Simulation summary

1. wurtzite GaN in P63mc, Ca on Ga's site, charge +1, spin 1, about Cs symmetry, nucleus: Ga with 4 N at 1.93 to 1.95 Å, 3.4 Å from the atom with the most spin, mean of 2 alike: DD-PBE0 on HSE06 geometries e²qQ/h for ⁶⁹Ga -4.12 MHz, spin density integrated over the atom's Voronoi cell -0.002 electrons